DFT results

When W3PN2 (No. 155) is calculated with PBEsol, the formation energy from the elements is -0.10 eV per atom.
We ran PBEsol+D4 on NS (No. 14) (1.5 GPa) (remark: doubtful: a label or description may not fit the structure that was computed) and found that its frequency of the lowest Γ-point optical mode (negative values denote imaginary frequencies) is 104.2 cm-1.
We ran MVS on GaGeO3 (No. 162) (-2.4% strain applied along the [11-20] axis) and found that its calculated smallest valence-to-conduction band gap at the same k-point is 3.957 eV.
When Ga3AlN3As (No. 6) (ε_biax = -1.2% in the (001) plane) is calculated with HSE06, the energy relative to the unstrained structure is 3.606 meV atom⁻¹ and the average of the two in-plane principal stresses (tension taken as positive) is -3.596 GPa.
When RuAu3 (No. 187) is calculated with HSE06 (remark: doubtful: it includes the strain energy of another functional's geometry), the formation energy from the elements is 0.25 eV per atom.
When Ag2N2C2SO (No. 6) is calculated with rVV10, the nearest-neighbor distance averaged over O atoms is 1.195 Å and the nearest-neighbor distance averaged over S atoms is 1.605 Å.
When MgCa2S3 (No. 71) is calculated with PBEsol (remark: without LO-TO splitting), the highest-frequency Γ mode without LO–TO splitting is 281 cm-1.
We ran PET-OMat-S (machine-learned potential) on TiIrCoAl (No. 216) and found that its formation energy from the elements is -0.82 eV per atom.